formula; space group; functional; remark; result
TbCo9Si2; I4_1/amd, No. 141; Meep, on r2SCAN; -; "WGP ER (λ = 193 nm) 19.0 dB; wire grid polarizer transmission (193 nm) 27 %"
TaI4(112) surface; C2/m, No. 12; r2SCAN+rVV10; may be polar; γ_surf 0.28 J/m2